DFT results

- Sc2BiS (R-3m): vdW-DF3-opt1 formation energy from the elements -1.38 eV per atom
- monoclinic Sc2Cu6Ge (C2/m), -1.5% uniaxial strain along [100]: r²SCAN longest Sc–neighbour distance in the first coordination sphere 3.394 Å, mean lateral strain ε_lat 0.471 %